NbP (space group I41md), free-standing 1.58 nm diameter [110] nanowire, 58 atoms per repeat, as Nb29P29; r²SCAN (remark: partly reconstructed from the ideal cut; magnetic here, unlike the bulk, perhaps spuriously; functionals differ widely on its moments); largest atomic moment, m$_{max}$: 1.16 μ_B; lowest site magnetic moment (largest moment taken as positive): -0.06 μ_B; net total of the atom-resolved magnetic moments (58-atom cell): 4.99 μ_B
iron (space group Im$\bar{3}$m, cubic), (100) cleavage through a layer of substitutional As on Fe sites, Γ_As = 3.22 nm⁻² (1 per 4 primitive 2D cells), cell charge q = 0, cleaved between atomic planes spaced by 1.39 Å; PBEsol; largest magnetic moment on any atom after rigid separation by 2.2 Å: 2.88 μ_B; maximum atomic moment m$_{max}$ in the large-separation limit of rigid cleavage: 2.88 μ_B
osmium monosilicide (space group Pm$\bar{3}$m, cubic), unsupported nanowire of diameter 1.18 nm with its axis along [110], made, 36-atom Os$_{18}$Si$_{18}$ repeat unit; RPBE on rescaled r²SCAN geometries (remark: functionals differ widely on its moments; its moments gain little, and may vanish with more k-points); largest atomic moment, m$_{max}$: 0.05 μ_B; lowest site magnetic moment (largest moment taken as positive): 0.00 μ_B; net total of the atom-resolved magnetic moments (36-atom cell): 0.19 μ_B
Al3Zr (space group I4/mmm), free-standing 0.47 nm diameter [100] nanowire, D023 structure, 4 atoms per repeat, as Al3Zr; RPBE on rescaled r²SCAN geometries (remark: functionals differ widely on its moments); largest atomic moment, m$_{max}$: 0.25 μ_B; lowest site magnetic moment (largest moment taken as positive): 0.00 μ_B; net total of the atom-resolved magnetic moments (4-atom cell): 0.36 μ_B
Os2Al3 (space group I4/mmm), free-standing 0.99 nm diameter [110] nanowire, 25 atoms per repeat, as Al15Os10; r²SCAN (remark: partly reconstructed from the ideal cut; magnetic here, unlike the bulk, perhaps spuriously; functionals differ widely on its moments; another spin state competes); largest atomic moment, m$_{max}$: 0.40 μ_B; lowest site magnetic moment (largest moment taken as positive): -0.01 μ_B; net total of the atom-resolved magnetic moments (25-atom cell): 1.09 μ_B
tantalum nitride (space group Fm$\bar{3}$m, cubic), unsupported nanowire of diameter 0.59 nm with its axis along [110], made, 8-atom Ta$_{4}$N$_{4}$ repeat unit; r²SCAN (remark: magnetic here, unlike the bulk, perhaps spuriously); largest atomic moment, m$_{max}$: 0.30 μ_B; lowest site magnetic moment (largest moment taken as positive): -0.30 μ_B; net total of the atom-resolved magnetic moments (8-atom cell): 0.00 μ_B